Simulation summary

Within PBEsol ΔSCF on r2SCAN+rVV10 geometries, a C atom (in C10H12HfLaO3; bonded to H, 2 C and La; one of 10 alike) of the adsorbed product of the step Hf-O-H* + LaCp3 → Hf-O-La(C5H5)2* + CpH (earlier: HfCl4 binds at O-H and loses Cl as HCl, then H2O replaces the grafted group's Cl with OH, releasing HCl (three times)) on SiO2(101) (α-cristobalite, single SiOH: 4.9 nm⁻²) (coverage 0.61 per nm²) (remark: its lab check passed, but had no case like this; the product may have lower forms; less sure, as electrons probably drifted into a level that the hole pulls down) is found to have a binding energy Eb of the carbon 1s level with respect to the vacuum level of the surface without adsorbates (calibrated to one measured line) of 289.78 eV. A C atom (bonded to H, C and N; 4.3 Å above the adsorbate-free surface's top heavy atom) of intact adsorbed imidazole on bare TiN(100) (coverage 0.86 per nm²) was studied in PBEsol ΔSCF on r2SCAN+rVV10 geometries (remark: its lab check passed, but had no case like this; the hole is probably overscreened in this small cell; a charge-transfer final state, so the main line may lie higher), where its C 1s core-electron binding energy (CEBE) from EF on a scale anchored to one measured line equals 286.51 eV. A C atom (bonded to 3 H and C) of intact adsorbed BuNH2 on Ru(0001) with one hcp-bound O atom per four top-layer Ru atoms (2×2 periodicity) (coverage 0.99 per nm²) was studied in r2SCAN ΔSCF on r2SCAN+rVV10 geometries (remark: its lab check passed, but had no case like this; the hole is probably overscreened in this small cell), where its C 1s core-electron binding energy (CEBE) from EF on a scale anchored to one measured line equals 284.64 eV. A C atom (bonded to O and 3 C) of gaseous tert-butanol (tBuOH) (isolated molecule) was studied in HSE06 ΔSCF on r2SCAN+rVV10 geometries, where its C 1s core ionization energy (vacuum-level reference, calibrated using one measured peak) equals 292.28 eV and its C 1s core-level shift with respect to C bound to 4 H atoms in gaseous CH4 equals 1.44 eV. A C atom (in C6H18N3Ti; bonded to 3 H and N; one of 6 alike) of the adsorbed product of the step O-H* + Ti(NMe2)4 → O-Ti(NMe2)3* + HNMe2 on a-InGaZnO4 (6.9 OH/nm²) (coverage 0.86 per nm²) was studied in PBEsol ΔSCF on r2SCAN+rVV10 geometries (remark: its lab check passed, but had no case like this; one small patch, and a learned potential made the glass; the surface is metastable, as it has a lower form; the product may have lower forms), where its binding energy Eb of the carbon 1s level with respect to the vacuum level of the surface without adsorbates (calibrated to one measured line) equals 290.16 eV. Within r2SCAN ΔSCF on r2SCAN+rVV10 geometries, a C atom (in C2H5Zn; bonded to 2 H, C and Zn) of reacted ZnEt2 (split into C2H5Zn (on Ir) and C2H5 (on Ir)) on Ir(111), with a quarter layer of O in fcc hollows (2×2) (coverage 0.98 per nm²) (remark: its lab check passed, but had no case like this; other products may be lower) is found to have a C 1s core-electron binding energy (CEBE) from EF on a scale anchored to one measured line of 282.74 eV. Within HSE06 ΔSCF on r2SCAN+rVV10 geometries, a C atom (bonded to H and 2 C, and to Si of the surface; one of 2 alike) of intact adsorbed pyridine on clean β-Si3N4(0001) surface (coverage 0.67 per nm²) (remark: its lab check passed, but had no case like this; the surface is metastable, as it has a lower form) is found to have a binding energy Eb of the carbon 1s level with respect to the vacuum level of the surface without adsorbates (calibrated to one measured line) of 289.63 eV. A C atom (bonded to H, 2 C and Zr; one of 5 alike) of intact adsorbed ZrCp(NMe2)3 on amorphous HfO2 with 6.7 OH per nm² (coverage 0.84 per nm²) was studied in r2SCAN ΔSCF on r2SCAN+rVV10 geometries (remark: its lab check passed, but had no case like this; one small patch, and a learned potential made the glass; a bond of the surface opens), where its binding energy Eb of the carbon 1s level with respect to the vacuum level of the surface without adsorbates (calibrated to one measured line) equals 289.33 eV. Within PBEsol ΔSCF on r2SCAN+rVV10 geometries, a C atom (bonded to H, 2 C and Co, and to 2 Mo of the surface) of intact adsorbed CoCp2 on clean (110) surface of molybdenum (coverage 0.89 per nm²) (remark: its lab check passed, but had no case like this; partly dissociated, with a bond stretched by over 18%) is found to have a C 1s core-electron binding energy (CEBE) from EF on a scale anchored to one measured line of 284.99 eV. A C atom (in C5H9O2; bonded to 3 H and C; one of 2 alike) of reacted acetylacetone (enol) (turned into C5H9O2 (with H from the slab, on Si)) on Si0.5Ge0.5(100)-(2×1) with the dangling bond of every dimer atom saturated by one H (coverage 0.82 per nm²) was studied in PBEsol ΔSCF on r2SCAN+rVV10 geometries (remark: one random arrangement of the alloy; other products may be lower), where its binding energy Eb of the carbon 1s level with respect to the vacuum level of the surface without adsorbates (calibrated to one measured line) equals 289.22 eV. A C atom (bonded to 2 H and 2 C; C-C 1.52 Å) of intact adsorbed BuSH on clean (111) surface of rhodium (coverage 1.01 per nm²) was studied in PBEsol ΔSCF on r2SCAN+rVV10 geometries (remark: its lab check passed, but had no case like this; at best metastable, as a reacted form is lower), where its C 1s core-electron binding energy (CEBE) from EF on a scale anchored to one measured line equals 284.49 eV. A C atom (in C2H5S; bonded to 3 H and C) of the adsorbed product of the step OH* + EtSH → SEt* + H2O on hydroxylated α-Al2O3(0001), with 15.3 bridging OH per nm² (coverage 0.73 per nm²) was studied in PBEsol ΔSCF on r2SCAN+rVV10 geometries (remark: its lab check passed, but had no case like this; the product may have lower forms), where its binding energy Eb of the carbon 1s level with respect to the vacuum level of the surface without adsorbates (calibrated to one measured line) equals 289.17 eV. A C atom (in C2H5S; bonded to 2 H, C and S) of the adsorbed product of the step OH* + EtSH → SEt* + H2O on (001)-oriented anatase TiO2 after surface hydroxylation (4.7 × 10¹⁴ terminal OH groups/cm²) (coverage 0.78 per nm²) was studied in HSE06 ΔSCF on r2SCAN+rVV10 geometries (remark: its lab check passed, but had no case like this; the real surface's full reconstruction is left out; the product may have lower forms), where its binding energy Eb of the carbon 1s level with respect to the vacuum level of the surface without adsorbates (calibrated to one measured line) equals 290.41 eV. Within r2SCAN ΔSCF on r2SCAN+rVV10 geometries, a C atom (in C6H15NSi; bonded to 3 H and C; one of 4 alike) of reacted SiH3(NiPr2) (split into C6H16NSi (on N and Ta) and H (on Ta)) on clean, distorted cubic TaN(100) surface (coverage 0.65 per nm²) (remark: its lab check passed, but had no case like this; the thin slab distorts; the surface is metastable, as it has a lower form; the slab is probably too thin, so it may be 0.4 eV off; other products may be lower; the hole is probably overscreened in this small cell) is found to have a C 1s core-electron binding energy (CEBE) from EF on a scale anchored to one measured line of 285.81 eV. Within PBEsol ΔSCF on r2SCAN+rVV10 geometries, a C atom (in C4H10Ga; bonded to 3 H and C; one of 2 alike) of reacted GaEt3 (split into C4H10Ga (on Si) and C2H5 (on Si)) on bare Si(100), with buckled dimers (p(2×2)) (coverage 0.85 per nm²) (remark: its lab check passed, but had no case like this; other products may be lower) is found to have a binding energy Eb of the carbon 1s level with respect to the vacuum level of the surface without adsorbates (calibrated to one measured line) of 289.47 eV. Within r2SCAN ΔSCF on r2SCAN+rVV10 geometries, a C atom (bonded to 3 H and C) of gaseous trimethoxy(propyl)silane (Si(nPr)(OMe)3) (isolated molecule) is found to have a C 1s core ionization energy (vacuum-level reference, calibrated using one measured peak) of 290.42 eV, a C 1s core-level shift with respect to C bound to 4 H atoms in gaseous CH4 of -0.42 eV, an initial-state C 1s chemical shift referenced to C bonded to 4 H atoms in the free CH4 molecule of 0.21 eV and a final-state term of ΔBE(C 1s) vs. gas-phase CH4 (reference C bonded to 4 H) of -0.63 eV.